Calculated properties

1. SrBeF₄ (P2₁/c): DFT-r2SCAN rms displacement of Sr along the a axis at 298 K 0.107 Å, root-mean-square displacement of strontium atoms along b at 298 K 0.089 Å, Sr c-axis RMS displacement at 298 K 0.093 Å, rms displacement of Be along the a axis at 298 K 0.097 Å, root-mean-square displacement of beryllium atoms along b at 298 K 0.099 Å, Be c-axis RMS displacement at 298 K 0.098 Å
2. KAl₂Br₇ (P2₁/c): r²SCAN+rVV10 rms displacement of Br along the a axis at 298 K 0.215 Å, root-mean-square displacement of bromine atoms along b at 298 K 0.210 Å, Br c-axis RMS displacement at 298 K 0.219 Å
3. MgPd₃O₆ (Cmmm): DFT-r2SCAN rms displacement of O along the a axis at 298 K 0.068 Å, root-mean-square displacement of oxygen atoms along b at 298 K 0.069 Å, O c-axis RMS displacement at 298 K 0.072 Å
4. IrSe₂F (C2/m): DFT-r2SCAN rms displacement of Ir along the a axis at 298 K 0.068 Å, root-mean-square displacement of iridium atoms along b at 298 K 0.082 Å, Ir c-axis RMS displacement at 298 K 0.067 Å, rms displacement of Se along the a axis at 298 K 0.079 Å, root-mean-square displacement of selenium atoms along b at 298 K 0.093 Å, Se c-axis RMS displacement at 298 K 0.079 Å
5. FeAsSe (P2₁/c): DFT-r2SCAN rms displacement of Se along the a axis at 298 K 0.058 Å, root-mean-square displacement of selenium atoms along b at 298 K 0.056 Å, Se c-axis RMS displacement at 298 K 0.056 Å
6. YAM (Y₄Al₂O₉): DFT-r2SCAN rms displacement of O along the a axis at 298 K 0.079 Å, root-mean-square displacement of oxygen atoms along b at 298 K 0.080 Å, O c-axis RMS displacement at 298 K 0.086 Å
7. BiMg₂InO₆ (R3): DFT-r2SCAN Bi c-axis RMS displacement at 298 K 0.058 Å, rms vibrational amplitude of bismuth in a direction perpendicular to c at 298 K 0.055 Å, Mg c-axis RMS displacement at 298 K 0.077 Å, rms vibrational amplitude of magnesium in a direction perpendicular to c at 298 K 0.071 Å, In c-axis RMS displacement at 298 K 0.067 Å, rms vibrational amplitude of indium in a direction perpendicular to c at 298 K 0.062 Å
8. SrMoO₃ (P2₁/m): r²SCAN+U rms displacement of O along the a axis at 298 K 0.090 Å, root-mean-square displacement of oxygen atoms along b at 298 K 0.088 Å, O c-axis RMS displacement at 298 K 0.086 Å
9. BCl3 (P63/m): r²SCAN+rVV10 B c-axis RMS displacement at 298 K 0.190 Å, rms vibrational amplitude of boron in a direction perpendicular to c at 298 K 0.184 Å, Cl c-axis RMS displacement at 298 K 0.255 Å, rms vibrational amplitude of chlorine in a direction perpendicular to c at 298 K 0.205 Å
10. FeRuTe4 (P2/m): DFT-r2SCAN rms displacement of Fe along the a axis at 298 K 0.061 Å, root-mean-square displacement of iron atoms along b at 298 K 0.064 Å, Fe c-axis RMS displacement at 298 K 0.059 Å, rms displacement of Ru along the a axis at 298 K 0.057 Å, root-mean-square displacement of ruthenium atoms along b at 298 K 0.058 Å, Ru c-axis RMS displacement at 298 K 0.056 Å
11. SrZnO₂ (Pnma): DFT-r2SCAN rms displacement of Sr along the a axis at 298 K 0.090 Å, root-mean-square displacement of strontium atoms along b at 298 K 0.069 Å, Sr c-axis RMS displacement at 298 K 0.076 Å, rms displacement of Zn along the a axis at 298 K 0.081 Å, root-mean-square displacement of zinc atoms along b at 298 K 0.078 Å, Zn c-axis RMS displacement at 298 K 0.073 Å
12. LuBiO₄ (C2/c): DFT-r2SCAN rms displacement of O along the a axis at 298 K 0.085 Å, root-mean-square displacement of oxygen atoms along b at 298 K 0.079 Å, O c-axis RMS displacement at 298 K 0.089 Å
13. Sr₂MnHfO₆ (C2/m): r²SCAN+U rms displacement of Hf along the a axis at 298 K 0.052 Å, root-mean-square displacement of hafnium atoms along b at 298 K 0.052 Å, Hf c-axis RMS displacement at 298 K 0.052 Å, rms displacement of O along the a axis at 298 K 0.087 Å, root-mean-square displacement of oxygen atoms along b at 298 K 0.092 Å, O c-axis RMS displacement at 298 K 0.088 Å
14. BaBAsS₄ (Pnma): r²SCAN+rVV10 rms displacement of As along the a axis at 298 K 0.127 Å, root-mean-square displacement of arsenic atoms along b at 298 K 0.112 Å, As c-axis RMS displacement at 298 K 0.125 Å, rms displacement of S along the a axis at 298 K 0.145 Å, root-mean-square displacement of sulfur atoms along b at 298 K 0.127 Å, S c-axis RMS displacement at 298 K 0.122 Å
15. ordered Mg₀.₇₅Cd₀.₁₂₅Zn₀.₁₂₅O (P4/mmm): DFT-r2SCAN O c-axis RMS displacement at 298 K 0.070 Å, rms vibrational amplitude of oxygen in a direction perpendicular to c at 298 K 0.071 Å
16. Li2AgSbS4 (I-4): DFT-r2SCAN S c-axis RMS displacement at 298 K 0.134 Å, rms vibrational amplitude of sulfur in a direction perpendicular to c at 298 K 0.132 Å
17. YAgTeSe (P21): r²SCAN+rVV10 rms displacement of Ag along the a axis at 298 K 0.180 Å, root-mean-square displacement of silver atoms along b at 298 K 0.150 Å, Ag c-axis RMS displacement at 298 K 0.149 Å, rms displacement of Y along the a axis at 298 K 0.103 Å, root-mean-square displacement of yttrium atoms along b at 298 K 0.103 Å, Y c-axis RMS displacement at 298 K 0.105 Å
18. CaMg₅Se₆ (C2/m): DFT-r2SCAN rms displacement of Ca along the a axis at 298 K 0.094 Å, root-mean-square displacement of calcium atoms along b at 298 K 0.093 Å, Ca c-axis RMS displacement at 298 K 0.094 Å, rms displacement of Mg along the a axis at 298 K 0.110 Å, root-mean-square displacement of magnesium atoms along b at 298 K 0.110 Å, Mg c-axis RMS displacement at 298 K 0.110 Å
19. BaBe₂(BO₃)₂ (Fddd): DFT-r2SCAN rms displacement of B along the a axis at 298 K 0.088 Å, root-mean-square displacement of boron atoms along b at 298 K 0.073 Å, B c-axis RMS displacement at 298 K 0.073 Å, rms displacement of O along the a axis at 298 K 0.117 Å, root-mean-square displacement of oxygen atoms along b at 298 K 0.083 Å, O c-axis RMS displacement at 298 K 0.081 Å
20. Sr₃AgPtO₆ (R3̄c): DFT-r2SCAN O c-axis RMS displacement at 298 K 0.090 Å, rms vibrational amplitude of oxygen in a direction perpendicular to c at 298 K 0.089 Å
21. SrCaZnSbAs (Cmc2₁): r²SCAN+rVV10 rms displacement of As along the a axis at 298 K 0.087 Å, root-mean-square displacement of arsenic atoms along b at 298 K 0.096 Å, As c-axis RMS displacement at 298 K 0.119 Å
22. CdSnF6 (R-3): DFT-r2SCAN Cd c-axis RMS displacement at 298 K 0.111 Å, rms vibrational amplitude of cadmium in a direction perpendicular to c at 298 K 0.129 Å, Sn c-axis RMS displacement at 298 K 0.100 Å, rms vibrational amplitude of tin in a direction perpendicular to c at 298 K 0.116 Å, F c-axis RMS displacement at 298 K 0.152 Å, rms vibrational amplitude of fluorine in a direction perpendicular to c at 298 K 0.152 Å
23. Ba₅SrO₆ (C2/m): DFT-r2SCAN rms displacement of Ba along the a axis at 298 K 0.096 Å, root-mean-square displacement of barium atoms along b at 298 K 0.096 Å, Ba c-axis RMS displacement at 298 K 0.096 Å, rms displacement of Sr along the a axis at 298 K 0.092 Å, root-mean-square displacement of strontium atoms along b at 298 K 0.092 Å, Sr c-axis RMS displacement at 298 K 0.092 Å
24. Ba₂Sr₂Fe₄O₁₁ (Cmmm): r²SCAN+U rms displacement of Fe along the a axis at 298 K 0.069 Å, root-mean-square displacement of iron atoms along b at 298 K 0.059 Å, Fe c-axis RMS displacement at 298 K 0.061 Å, rms displacement of O along the a axis at 298 K 0.083 Å, root-mean-square displacement of oxygen atoms along b at 298 K 0.087 Å, O c-axis RMS displacement at 298 K 0.084 Å
25. ZrNi₄P₂ (P4₂/mnm): DFT-r2SCAN Zr c-axis RMS displacement at 298 K 0.064 Å, rms vibrational amplitude of zirconium in a direction perpendicular to c at 298 K 0.066 Å, Ni c-axis RMS displacement at 298 K 0.069 Å, rms vibrational amplitude of nickel in a direction perpendicular to c at 298 K 0.071 Å, P c-axis RMS displacement at 298 K 0.059 Å, rms vibrational amplitude of phosphorus in a direction perpendicular to c at 298 K 0.068 Å
26. MnFeTi(PO₄)₃ (R3c): r²SCAN+U Mn c-axis RMS displacement at 298 K 0.069 Å, rms vibrational amplitude of manganese in a direction perpendicular to c at 298 K 0.109 Å, Fe c-axis RMS displacement at 298 K 0.065 Å, rms vibrational amplitude of iron in a direction perpendicular to c at 298 K 0.073 Å, Ti c-axis RMS displacement at 298 K 0.061 Å, rms vibrational amplitude of titanium in a direction perpendicular to c at 298 K 0.068 Å
27. BaAs (P6̄2m): r²SCAN+rVV10 Ba c-axis RMS displacement at 298 K 0.111 Å, rms vibrational amplitude of barium in a direction perpendicular to c at 298 K 0.108 Å, As c-axis RMS displacement at 298 K 0.106 Å, rms vibrational amplitude of arsenic in a direction perpendicular to c at 298 K 0.119 Å
28. CaGeWO₆ (P3̄1c): DFT-r2SCAN Ca c-axis RMS displacement at 298 K 0.079 Å, rms vibrational amplitude of calcium in a direction perpendicular to c at 298 K 0.100 Å, Ge c-axis RMS displacement at 298 K 0.087 Å, rms vibrational amplitude of germanium in a direction perpendicular to c at 298 K 0.069 Å, W c-axis RMS displacement at 298 K 0.104 Å, rms vibrational amplitude of tungsten in a direction perpendicular to c at 298 K 0.066 Å
29. β-Li₂BeSiO₄: DFT-r2SCAN rms displacement of Li along the a axis at 298 K 0.103 Å, root-mean-square displacement of lithium atoms along b at 298 K 0.097 Å, Li c-axis RMS displacement at 298 K 0.097 Å, rms displacement of Be along the a axis at 298 K 0.072 Å, root-mean-square displacement of beryllium atoms along b at 298 K 0.072 Å, Be c-axis RMS displacement at 298 K 0.073 Å
30. YAg₂F₅ (Pnma): DFT-r2SCAN rms displacement of Ag along the a axis at 298 K 0.129 Å, root-mean-square displacement of silver atoms along b at 298 K 0.132 Å, Ag c-axis RMS displacement at 298 K 0.138 Å, rms displacement of Y along the a axis at 298 K 0.121 Å, root-mean-square displacement of yttrium atoms along b at 298 K 0.083 Å, Y c-axis RMS displacement at 298 K 0.107 Å
31. Sr₄BiPO (I4mm): r²SCAN+rVV10 Sr c-axis RMS displacement at 298 K 0.117 Å, rms vibrational amplitude of strontium in a direction perpendicular to c at 298 K 0.123 Å, Bi c-axis RMS displacement at 298 K 0.087 Å, rms vibrational amplitude of bismuth in a direction perpendicular to c at 298 K 0.103 Å, P c-axis RMS displacement at 298 K 0.094 Å, rms vibrational amplitude of phosphorus in a direction perpendicular to c at 298 K 0.114 Å
32. CdUO₄ (Cmmm): DFT-r2SCAN rms displacement of Cd along the a axis at 298 K 0.091 Å, root-mean-square displacement of cadmium atoms along b at 298 K 0.079 Å, Cd c-axis RMS displacement at 298 K 0.077 Å, rms displacement of U along the a axis at 298 K 0.068 Å, root-mean-square displacement of uranium atoms along b at 298 K 0.090 Å, U c-axis RMS displacement at 298 K 0.051 Å